Computed values

| crystal | space group | theory | remark | result |
|---|---|---|---|---|
| Ruddlesden-Popper Sr2TiO4 | I4/mmm | PBEsol | - | Voigt–Reuss–Hill shear modulus 80.42 GPa; isotropic Young's modulus in the Voigt–Reuss–Hill (VRH) scheme 202.0 GPa; isotropic Poisson ratio (VRH) 0.256; polycrystalline longitudinal elastic wave velocity v_l 6.955 km/s; transverse wave speed c_T in a polycrystalline solid 3.983 km/s; Debye temperature derived from elastic moduli 554.2 K |
| Au2AgK2FrAs2 | #12 | PET-MAD-S 1.6+D3(BJ) (machine-learned potential) | - | Voigt–Reuss–Hill shear modulus 12.83 GPa; isotropic Young's modulus in the Voigt–Reuss–Hill (VRH) scheme 33.11 GPa; isotropic Poisson ratio (VRH) 0.290; polycrystalline longitudinal elastic wave velocity v_l 2.518 km/s; transverse wave speed c_T in a polycrystalline solid 1.368 km/s; Debye temperature derived from elastic moduli 148.2 K |
| CaH2F4 | #70 | PET-MAD-S 1.6 (machine-learned potential) | - | Voigt–Reuss–Hill shear modulus 25.38 GPa; isotropic Young's modulus in the Voigt–Reuss–Hill (VRH) scheme 67.10 GPa; isotropic Poisson ratio (VRH) 0.322; polycrystalline longitudinal elastic wave velocity v_l 6.023 km/s; transverse wave speed c_T in a polycrystalline solid 3.088 km/s; Debye temperature derived from elastic moduli 469.9 K |
| CrCuTe2 | #166 | PET-OMat-S (machine-learned potential) | - | Voigt–Reuss–Hill shear modulus 15.79 GPa; isotropic Young's modulus in the Voigt–Reuss–Hill (VRH) scheme 42.78 GPa; single-crystal elastic constant C11 62.44 GPa; single-crystal elastic constant C12 23.32 GPa; single-crystal elastic constant C13 38.77 GPa; single-crystal elastic constant C33 170.0 GPa |
| Al8P2As4BiSb | #121 | PET-OMat-S (machine-learned potential) | - | Voigt–Reuss–Hill shear modulus 35.85 GPa; isotropic Young's modulus in the Voigt–Reuss–Hill (VRH) scheme 90.55 GPa; single-crystal elastic constant C11 97.90 GPa; single-crystal elastic constant C12 45.60 GPa; single-crystal elastic constant C13 47.73 GPa; single-crystal elastic constant C33 94.82 GPa |
| AgMg3Nb6 | #38 | PET-OMat-S (machine-learned potential) | - | Voigt–Reuss–Hill shear modulus 39.69 GPa; isotropic Young's modulus in the Voigt–Reuss–Hill (VRH) scheme 104.0 GPa; isotropic Poisson ratio (VRH) 0.310; polycrystalline longitudinal elastic wave velocity v_l 4.752 km/s; transverse wave speed c_T in a polycrystalline solid 2.491 km/s; Debye temperature derived from elastic moduli 310.0 K |
| SnP2O6F2 | #147 | SevenNet-0+D3(BJ) (machine-learned potential) | - | Voigt–Reuss–Hill shear modulus 17.92 GPa; isotropic Young's modulus in the Voigt–Reuss–Hill (VRH) scheme 41.27 GPa; single-crystal elastic constant C11 75.16 GPa; single-crystal elastic constant C12 -0.30 GPa; single-crystal elastic constant C13 9.54 GPa; single-crystal elastic constant C33 18.89 GPa |
| Mg2Ti5 | #12 | PET-OMat-S (machine-learned potential) | - | Voigt–Reuss–Hill shear modulus 40.45 GPa; isotropic Young's modulus in the Voigt–Reuss–Hill (VRH) scheme 102.9 GPa; isotropic Poisson ratio (VRH) 0.272; polycrystalline longitudinal elastic wave velocity v_l 5.864 km/s; transverse wave speed c_T in a polycrystalline solid 3.283 km/s; Debye temperature derived from elastic moduli 413.6 K |
| LaGeNbO6 | #163 | r²SCAN | - | Voigt–Reuss–Hill shear modulus 57.16 GPa; isotropic Young's modulus in the Voigt–Reuss–Hill (VRH) scheme 152.4 GPa; single-crystal elastic constant C11 281.4 GPa; single-crystal elastic constant C12 140.8 GPa; single-crystal elastic constant C13 99.25 GPa |
| Ni2Co5 | #12 | SevenNet-0 (machine-learned potential) | - | Voigt–Reuss–Hill shear modulus 64.35 GPa; isotropic Young's modulus in the Voigt–Reuss–Hill (VRH) scheme 170.2 GPa; isotropic Poisson ratio (VRH) 0.322; polycrystalline longitudinal elastic wave velocity v_l 5.234 km/s; transverse wave speed c_T in a polycrystalline solid 2.680 km/s; Debye temperature derived from elastic moduli 403.0 K |
| PdCu5V2 | #115 | SevenNet-l3i5 (machine-learned potential) | - | Voigt–Reuss–Hill shear modulus 37.61 GPa; isotropic Young's modulus in the Voigt–Reuss–Hill (VRH) scheme 103.8 GPa; single-crystal elastic constant C11 168.9 GPa; single-crystal elastic constant C12 116.5 GPa; single-crystal elastic constant C13 138.9 GPa; single-crystal elastic constant C33 172.1 GPa |
| Al4CuNiMo2 | #38 | EAM (force field) | doubtful: it relaxed to a cell whose proportions differ from the given one's by over 8% | Voigt–Reuss–Hill shear modulus 15.89 GPa; isotropic Young's modulus in the Voigt–Reuss–Hill (VRH) scheme 44.61 GPa; isotropic Poisson ratio (VRH) 0.404; polycrystalline longitudinal elastic wave velocity v_l 4.165 km/s; transverse wave speed c_T in a polycrystalline solid 1.675 km/s; Debye temperature derived from elastic moduli 226.7 K |
| Ti2ScAsO6 | #146 | SevenNet-l3i5 (machine-learned potential) | - | Voigt–Reuss–Hill shear modulus 37.75 GPa; isotropic Young's modulus in the Voigt–Reuss–Hill (VRH) scheme 100.2 GPa; single-crystal elastic constant C11 175.4 GPa; single-crystal elastic constant C12 97.88 GPa; single-crystal elastic constant C13 60.31 GPa; single-crystal elastic constant C33 117.2 GPa |
| Cu2USi2 | #129 | PET-OMat-S (machine-learned potential) | - | Voigt–Reuss–Hill shear modulus 53.92 GPa; isotropic Young's modulus in the Voigt–Reuss–Hill (VRH) scheme 140.7 GPa; single-crystal elastic constant C11 180.9 GPa; single-crystal elastic constant C12 81.03 GPa; single-crystal elastic constant C13 97.45 GPa; single-crystal elastic constant C33 168.8 GPa |
| YI3O9 | #14 | r²SCAN | - | Voigt–Reuss–Hill shear modulus 24.73 GPa; isotropic Young's modulus in the Voigt–Reuss–Hill (VRH) scheme 57.35 GPa; isotropic Poisson ratio (VRH) 0.160; polycrystalline longitudinal elastic wave velocity v_l 3.445 km/s; transverse wave speed c_T in a polycrystalline solid 2.192 km/s |
| InSbS2 | #12 | PET-OMat-S (machine-learned potential) | - | Voigt–Reuss–Hill shear modulus 14.18 GPa; isotropic Young's modulus in the Voigt–Reuss–Hill (VRH) scheme 37.03 GPa; isotropic Poisson ratio (VRH) 0.306; polycrystalline longitudinal elastic wave velocity v_l 3.348 km/s; transverse wave speed c_T in a polycrystalline solid 1.770 km/s; Debye temperature derived from elastic moduli 195.0 K |